Computed values

| formula | space group | system | functional | remark | result |
|---|---|---|---|---|---|
| ordered Mg0.8Zn0.2In | P4/mmm, tetragonal | (110) surface, 8.9 Å film | BEEF-vdW | - | electron work function 4.13 eV |
| magnesium lanthanum nickel arsenide (MgLaNi2As2) | C2/m, monoclinic | - | optPBE-vdW | - | near-Fermi-level density of states (DOS, window half-width ≈ 0.4 eV) 0.477 states/eV per atom |
| Ga2Cd3GeO8 | Cm, monoclinic | neutral Cd vacancy defect (Vac_Cd) (site 3 of 3), 28-atom cell | AM05 | - | net magnetic moment of the simulation cell (spin only) 2 μ_B; largest local magnetic moment (spin contribution) 0.459 μ_B |
| Co3Al intermetallic | P-6m2, hexagonal | (11-20) surface, 6.4 Å film | r²SCAN | - | magnetization M 1.29 μ_B/atom |
| Al3Ga2P3Sb2 | Imm2, orthorhombic | (100) surface, 8.1 Å film | HSEsol | - | conduction band minimum below the vacuum level 4.01 eV |
| W4MoO12 | I4/mmm | neutral O interstitial, 34-atom cell | PBEsol+DMFT | - | largest screened d-shell local moment in the paramagnetic phase 1.606 μ_B; maximum instantaneous local moment of a d shell 2.046 μ_B |
| thallium hafnium selenide (Tl2HfSe3) | P2_1/m, monoclinic | 2D sheet, 2 layers | optB88-vdW | - | conduction band minimum below the vacuum level 3.40 eV |
| strontium aluminum silicide (Sr3Al2Si2) | Immm, orthorhombic | substitutional Sn impurity at the Si site (Sn_Si), 25% Sn | GGA-PBEsol | - | near-Fermi-level density of states (DOS, window half-width ≈ 0.4 eV) 0.368 states/eV per atom |
| InAlGa2Ru8Sc4 | I4/mmm, tetragonal | - | r²SCAN | - | E_form -0.46 eV/atom |
| strontium gallium aluminum silicide (Sr2Ga6Al7Si) | P1, triclinic | middle pair | r2SCAN+SOC | doubtful: it includes the strain energy of another functional's geometry | pair interaction energy E_int (negative values indicate attraction) -0.105 eV |
| tantalum vanadium gallium carbide (TaV3Ga2C2) | P3m1, trigonal | substitutional Fe impurity at the vanadium site (Fe_V) (site 1 of 3), 16.7% Fe | DFT-LDA | doubtful | net magnetic moment of the simulation cell (spin only) 1.636 μ_B |
| Pt3Ag7 intermetallic | Pmm2, orthorhombic | - | PET-OMAD-S (machine-learned potential) | without LO-TO splitting | highest phonon wavenumber at q = 0 (without LO–TO splitting) 186 cm-1 |
| BaCrS3 | P63/mmc | (10-10) surface, 5.7 Å film | PBEsol+SOC | - | specific surface energy 0.33 J m⁻² |
| TiCs2ClBr5 | I4mm, tetragonal | (100) surface, 11.2 Å film | r2SCAN+SOC | doubtful: it includes the strain energy of another functional's geometry | specific surface energy 0.11 J m⁻² |
| Al4PAs2Sb | I-42m, tetragonal | (100) surface, 8.6 Å film | r²SCAN | - | conduction band minimum below the vacuum level 4.79 eV |
| yttrium iridium germanide (Y2IrGe) | - | thin film exposing the (010) face, about 8 Å thick (on the ordered crystal's own axes) | GGA-PBEsol | - | near-Fermi-level density of states (DOS, window half-width ≈ 0.2 eV) 0.800 states/eV per atom |